DFT results

* MnTaPSb [P3m1], at 2 GPa: DFT-PBEsol volume per atom 16.1 Å³ per atom